Hartree-Fock run on tetragonal KNbO3, substitutional chromium on the niobium site (CrNb), dopant: Cr, 25% finished: total magnetic moment per cell = 1 Bohr magnetons, largest local magnetic moment (spin contribution) = 1.784 Bohr magnetons
LDA run on Sr3Al2SnO9 (P-3m1) finished: calculated band gap = 0.00 eV
r2SCAN run on Ba2Rh (P-3m1), (11-20) surface, 11.1 Å film finished: DOS within ~0.2 eV of EF = 0.916 states/eV per atom
HSE06 run on strontium palladium silicide (SrPdSi) (P2_13, #198), (0 0 1)-oriented surface, 9.7 Å thin film (remark: doubtful: it includes the strain energy of another functional's geometry) finished: surface energy γ = 1.10 J m-2
r2SCAN run on YMnGeO5 (P-1, #2) finished: largest local magnetic moment (spin contribution) = 3.365 Bohr magnetons
PBEsol run on Mg2Zn5O7 (C2/m), Ga substituting for Zn (site 1 of 3), 1 in 15 (remark: doubtful) finished: ΔE_sub = 0.51 eV
r2SCAN run on GaAl6As6Sb (Cm, #8), neutral hydrogen interstitial (H_i), supercell of 42 atoms finished: calculated maximum bandgap in the neighbourhood of the Fermi energy = 1.554 eV, calculated occupied-unoccupied gap = 0.000 eV
optB88-vdW run on Nb3Rh (Pm-3n), Cd substituting for Rh, 25% Cd finished: DOS within ~0.4 eV of EF = 1.031 states/eV per atom
HSE06 run on barium hafnium sulfide (BaHfS3) (Cmmm, #65), substitutional niobium on the hafnium site (NbHf), 1 of 6 replaced finished: calculated occupied-unoccupied gap = 0.752 eV, total magnetic moment per cell = 1 Bohr magnetons, largest local magnetic moment (spin contribution) = 0.651 Bohr magnetons
revTPSS run on TiSiC2 (R3m, #160), substitutional hafnium on the titanium site (HfTi) (site 2 of 2), 1 of 8 replaced (remark: doubtful: it includes the strain energy of another functional's geometry) finished: ΔE_sub = 0.02 eV
MACE-MPA-0 (machine-learned potential) run on SrSc2In3 intermetallic (P4/mmm, #123) finished: bulk modulus K = 48 GPa
HSE06 run on Au5Cu3 intermetallic (P4/mmm, #123) finished: calculated band gap = 0.00 eV
PBEsol run on hcp Al (P63/mmc), Co substituting for Al, 1 in 36 (remark: doubtful) finished: DOS within ~0.4 eV of EF = 0.407 states/eV per atom
r2SCAN run on CuAl5 intermetallic (P-3m1, #164), neutral antisite copper on the aluminum sublattice (CuAl) (site 3 of 3), supercell of 24 atoms finished: DOS within ~0.4 eV of EF = 0.375 states/eV per atom
PBEsol run on In4NP3 (P3m1, #156), (11-20)-oriented surface, 6.0 Å thin film finished: surface energy γ = 0.60 J m-2
r²SCAN+D3(BJ)-ATM run on AlB2-type VB2 (P6/mmm, #191), (10-11)-oriented surface, 11.7 Å thin film finished: vacuum work function = 4.66 eV [observed: VB2 (P6/mmm): work function 3.95 eV (thermionic emission)]
PBEsol run on strontium calcium ruthenium oxide (Sr2CaRuO6) (Fm-3m, #225) (remark: not the ground state) finished: bulk modulus K = 125 GPa
r²SCAN+D3(BJ) run on Ga6Se5S (P3m1, #156), neutral selenium self-interstitial (Se_i), 36-atom supercell, elemental reference states finished: defect formation energy = 1.88 eV
rVV10 run on titanium tin platinum selenide (TiSnPt2Se8) (Cm, #8), 2D form, 2L finished: electron affinity (EA) = 5.12 eV
r²SCAN50 run on Cu2GeSe3 (Cmc21) finished: calculated band gap = 3.24 eV [observed: Cu2GeSe3 (diamond type): band gap 0.8 eV]
r²SCAN+SOC run on Yb2CN2O2 (P-3m1, #164), substitutional selenium on the nitrogen site (SeN), 1 of 8 replaced finished: DOS within ~0.4 eV of EF = 2.605 states/eV per atom
HISS+SOC run on CaMgAu2 (P4/mmm), (110) surface, 9.7 Å film (remark: doubtful) finished: DOS within ~0.2 eV of EF = 0.333 states/eV per atom
HSE06 run on 2H-NbS2 (P63/mmc), Br substituting for S, 6.25% Br (remark: doubtful: the cells may differ in a second way, such as a distortion that only some of them made, so their differences needn't come from the stated change) finished: DOS within ~0.4 eV of EF = 0.400 states/eV per atom
PBEsol run on silver aluminum sulfide (AgAlS2) (Pna2_1, #33), (1 0 0)-oriented surface, 16.4 Å thin film finished: surface energy γ = 0.50 J m-2